DFT results

| Formula | Symmetry | Case | Theory | Remark | Result |
|---|---|---|---|---|---|
| Hf1 N2 Si1 Zr4 | P-6m2 | on the lattice of Ti4HfSiN2 | r²SCAN+rVV10 | - | electronic density of states near the Fermi level (within about 0.2 eV) 0.440 states/eV per atom |
| Nb1 S2 Se4 Ti2 | P3m1 | - | r²SCAN+rVV10 | - | electronic density of states near the Fermi level (within about 0.2 eV) 0.398 states/eV per atom |
| Gd2 Ni1 Zn3 | Pmm2 | - | r²SCAN | - | electronic density of states near the Fermi level (within about 0.2 eV) 0.685 states/eV per atom; spin polarization near the Fermi level 12.71 %; highest spin moment of any atom 6.916 μ_B |
| Ag1 Cu2 Ga1 Se4 | I-42m | - | PBEsol+D3(BJ) | - | electronic density of states near the Fermi level (within about 0.2 eV) 0.656 states/eV per atom |
| Ti3CoPt2Si3 | P3m1 | - | HSE06 | doubtful: the average over energy may be far from the value at the Fermi level itself, and can even change the other way | electronic density of states near the Fermi level (within about 0.2 eV) 0.325 states/eV per atom |
| Re5 Si1 | Cmmm | - | WC | - | electronic density of states near the Fermi level (within about 0.2 eV) 1.018 states/eV per atom |
| Y2FeAu | P4/mmm | +1.5% biaxial strain in the (001) plane | HSE06 | - | electronic density of states near the Fermi level (within about 0.2 eV) 0.430 states/eV per atom; spin polarization near the Fermi level 23.06 %; highest spin moment of any atom 2.762 μ_B |
| PdAg2Zn2 | R-3m | - | PBEsol | - | electronic density of states near the Fermi level (within about 0.2 eV) 0.233 states/eV per atom |